DFT results

crystal, space group, case, theory, remark, result
Re, P63/mmc, Cu on Re's site at the I2 stacking fault on (0001), r2SCAN, not checked against measurements, "ΔE_seg (site adjacent to the fault plane, nearest position, negative = segregation favored) 0.164 eV; segregation energy at the lowest-energy site near the fault (negative = bound) 0.043 eV"
amorphous In-Zn oxide (In:Zn = 1:2), -, "In atom (neighbours O at 2.06, 2.11, 2.14, 2.17 and 2.20 Å; nearest metal Zn at 2.99 Å; 2.36 Å from the defect) at an O vacancy (charge +2; the missing O was bonded to 3 In and 2 Zn; nearest metals Zn at 2.2 Å, In at 2.4 Å, In at 2.4 Å, Zn at 2.4 Å and In at 2.6 Å)", HSE06 ΔSCF on r2SCAN geometries, "not checked against measurements; a learned potential made the glass; without the cell's charged background, about 0.2 eV higher per unit of positive charge", ΔEB(In 3d) with respect to the pristine-film In average 0.23 eV
H2 on an otherwise clean Ti(0001) surface, -, "coverage 0.84 per nm², reacted: split into 2 × H (on Ti), 1 H-H bond opened", rev-vdW-DF2, the same calculation in r2SCAN+rVV10 missed its lab check; the program warned about an electronic state; other products may be lower, reactive adsorption energy from the gas (negative if exothermic) -2.03 eV
niobium-doped SnO2 (space group P42/mnm) with 4.17% of the tin substituted (1.1×10²¹ dopant atoms/cm³), -, "without spin-orbit coupling, periodic arrangement of neutral dopant atoms, undoped bulk r2SCAN cell dimensions", HSE06 on r2SCAN geometries, not checked against measurements, "shift of the valence band maximum on doping, referenced to the host atomic cores 0.016 eV; valence-band-edge spectral weight after doping 99 %; niobium character of the valence band edge 0.0 %; minority-minus-majority spin splitting of the valence band maximum (VBM) -0.006 eV"
LiF(100), -, "ligand transfer F* + HCl → Cl* + HF, which hands Cl to a top Li atom (originally bonded to 5 F), 1.18 nm² cell", r2SCAN+rVV10, -, net Bader charge on the reacting F atom at the saddle point -0.80 e; net Bader charge on the reacting H atom at the saddle point 0.67 e; net Bader charge on the reacting Cl atom at the saddle point -0.79 e
"Mo/2H-MoS2 (adatom on a free-standing monolayer, εxx = εyy = +4%)", -, -, HSE06, depends on the cell's size; the same atoms are lower as another defect; a charge is only barely stable; such values missed their lab check, (0/−) charge transition level above the VBM 1.25 eV; (0/−) charge transition level below the CBM 0.03 eV; ε(0/-1) − E_vac -4.90 eV
MoN, "Pnma, #62", "H_i migration, at the highest saddle for diffusion within the (100) plane, H next to 1 N, host N displaced off the lattice sites", r2SCAN, -, lower vibrational energy ħω of H perpendicular to the migration path (host atoms fixed) 199 meV; vibrational quantum of H for the higher of two modes orthogonal to the reaction coordinate (rigid host) 379 meV
porous organosilicate glass (SiCOH) with two methyl groups to three Si (modelled as Si27C18O45H54), -, "reaction Si-CH3 + HF → Si-F + CH4 of one molecule with one Si-CH3 bond, at one 1.84 Å bond picked for a low transition state, with the attacked Si bonded to O at 1.62, O at 1.62, O at 1.63 and C at 1.84 Å, and the leaving C to H at 1.09, H at 1.09, H at 1.10 and Si at 1.84 Å at angles of 110°, 111° and 111° to the bond, before the molecule comes", r2SCAN+rVV10, the glass is a bond-switching model, net Bader charge of the silicon atom under attack 3.15 e; atoms-in-molecules (AIM) net charge of the leaving carbon -0.75 e
antipolar orthorhombic (Pbca) HfO2 with Si on 6.25% of the cation sites, -, "clamped to the polar phase's (111) plane at -3% biaxial strain, in its own lowest orientation, one quasi-random Hf30Si2O64 cell", HSE06 on r2SCAN+rVV10 geometries, not checked against measurements, calculated electronic band gap (counting any defect levels) 5.7 eV
fluorine-passivated wurtzite ZnO(10-10) with 11.9 fluorine atoms per nm², -, "ligand transfer F* + AlCl2(CH3) → Cl* + AlFCl(CH3), which hands Cl to a top Zn atom (originally bonded to 4 F and 1 O), 1.34 nm^2 surface supercell", transition-state theory on RPBE//r2SCAN+rVV10, "r2SCAN+rVV10 missed its lab check on barriers; a higher saddle may lie on the way; a lower path may exist; the products lie above the transition state; the surface is metastable, as it has a lower form", "log10 k (k in s⁻¹) at 150 °C, starting from the adsorbed state 10.1; log10 k (k in s⁻¹) at 250 °C, starting from the adsorbed state 10.5; log10 k (k in s⁻¹) at 350 °C, starting from the adsorbed state 10.8"
"hydroxylated monoclinic ZrO2(-111) with terminal OH, bridging OH and H2O densities of 2.3, 2.3 and 2.3 nm⁻² respectively", -, "band of the wag of OH2 bonded to Zr (mixed with the rock of OH2 bonded to Zr; 3 modes per cell), supercell cross-section 1.3 nm²", PBEsol, such values missed their lab check in r2SCAN+rVV10, intensity-weighted average harmonic wavenumber 1087 1/cm
"Si(100)-(2×1), with one H on each dimer atom", -, "etch step (*Si)SiF3 + F2(g) → *SiF + SiF4(g) (F2 breaking the last Si-Si back bond; once the site has reacted with 2 HF), 1.18 nm² cell", rev-vdW-DF2//r2SCAN+rVV10, not checked against measurements, reaction energy at infinite separation of both reactants and products -7.66 eV
BCl3(a) → BCl2(a) + Cl(a) on the Mo(111) facet, -, -, r2SCAN+rVV10//rev-vdW-DF2, not checked against measurements, reaction energy for separately adsorbed reactants and products -0.54 eV
oxidative attack of the HO2⁻ ion in water on the Si–Si bond of Si(OH)2-Si at a (100)-type edge of the hydrogen-terminated Si10 cage model of silicon, -, "3 additional explicit water molecules, 1 M etchant, stepwise oxidation", ωB97M-V/SMD//B3LYP-D4, this method missed its lab check; the change with temperature is unreliable, "effective activation Gibbs energy at 80 °C (maximum rise above the lowest preceding minimum, reactants included) 33.2 kJ mol⁻¹; log10 of the per-bond transition state theory rate in s⁻¹ at 80 °C in 1 M etchant 8.0"
the 180° domain wall on (10-10) in wurtzite Ga0.917La0.083N, -, "the zigzag inversion boundary IDB*, one random arrangement of 216 sites", LDA on r2SCAN+rVV10 geometries, not checked against measurements, domain-wall energy 230 mJ/m²; mean energy barrier for one-step propagation of a planar domain wall 537 mJ/m²
ZrCl4 + HI → ZrCl3I + HCl (gas-phase protonolysis), -, -, PBE0-D3(BJ)//ωB97X-D3(BJ), the same calculation in ωB97M-V missed its lab check on activation energies, ΔH‡(298 K) relative to separated reactants on the singlet surface 19.9 kJ mol⁻¹
amorphous In-Ga-Zn oxide (In:Ga:Zn = 3:2:1), -, "In atom (with a share of the trapped electrons; neighbours O at 2.07, 2.18, 2.22, 2.31 and 2.48 Å; nearest metal In at 2.87 Å; 4.16 Å from the defect) at interstitial H (charge -1; as a hydroxyl; nearest metals Zn at 2.5 Å, Ga at 2.5 Å, In at 2.7 Å, In at 2.8 Å and Ga at 3.0 Å)", r2SCAN, "a learned potential made the glass; metals trap two of the electrons, and in HSE06 such forms are almost never as stable as charge +1", number of s electrons gained within the atom's sphere on introducing the defect 0.06
cleavage of the SnCl2(NH2)–NH2 bond in gas-phase SnCl2(NH2)2, -, -, ωB97M-V//ωB97X-D3(BJ), not checked against measurements, "bond strength (BDE, 0 K) 3.05 eV"
an isolated pair of neutral Li and Na atoms, -, "lowest electronic state found, classical scattering by the repulsive part of the potential, Li striking Na at rest, by laboratory energy", scalar-relativistic r2SCAN, not checked against measurements, Sn at 130 eV 57.2 eV Å²; Sn at 391 eV 74.4 eV Å²; Sn at 1302 eV 77.3 eV Å²; Sn at 3906 eV 70.4 eV Å²
Co, "P6_3/mmc, #194", "brittle cleavage along a (0001) sheet of V solutes occupying Co lattice sites, vanadium sheet concentration 4.78/nm², equivalent to 1 in every 4 primitive planar cells, neutral supercell, split at an interlayer distance of 1.98 Å", r2SCAN+rVV10 on rescaled PBEsol geometries, not checked against measurements, ideal work of separation to form two relaxed surfaces 5.09 J/m2
Rh2Ga9, "P2_1/c, #14", "DFT-r2SCAN optimised structure, b0 < a0 < c0", r2SCAN, -, vF (Fermi-surface average) 5.98 ×10⁵ m/s
amorphous InGaZnO4 of low density (5.24 g/cm³), -, "In atom (neighbours O at 2.07, 2.10, 2.14 and 2.14 Å; nearest metal In at 3.15 Å; 4.55 Å from the defect) at an O vacancy (charge +1; the missing O was bonded to 2 Ga and 1 Zn; nearest metals Zn at 1.8 Å, Ga at 1.8 Å, Ga at 2.8 Å, Ga at 3.7 Å and In at 3.9 Å)", HSE06 on r2SCAN geometries, not checked against measurements; a learned potential made the glass; this method's Ga and In couplings were 30 to 70% too small in two measured radicals; the isotropic part lacks core polarization; this form is never the stable one in HSE06, ¹¹⁵In hyperfine tensor average (Axx + Ayy + Azz)/3 116 MHz; principal hyperfine parameter Aii of ¹¹⁵In (smallest in magnitude) 114 MHz; ¹¹⁵In hyperfine interaction along the principal axis of second-strongest coupling 114 MHz; ¹¹⁵In hyperfine coupling tensor principal component (largest in magnitude) 121 MHz
"H/4H-SiC(0001) (1 ML, atop Si)", -, "Cl atom (in Cl3Hf; bonded to Hf; Cl-Hf 2.29 Å; one of 2 alike) of the adsorbed product of the step Si-H* + HfCl4 → Si-HfCl3* + HCl, coverage 1.02 × 10¹⁴ cm⁻²", r2SCAN on r2SCAN+rVV10 geometries, the product may have lower forms, "ground-state partial charge on Cl from Bader analysis -0.56 e; final-state Bader charge of Cl, including the core-hole charge 0.11 e; adsorbate Bader electron gain in the core-hole state (overstates charge transfer) 0.25"
HBr/θ-TaN(0001) with a full monolayer of NH on the next-layer N positions, -, 1.12 intact molecules per nm², vdW-DF2, "not checked against measurements; an idealized termination; at best metastable, as a reacted form is lower in r2SCAN+rVV10", ΔE_ads (negative means binding) -0.27 eV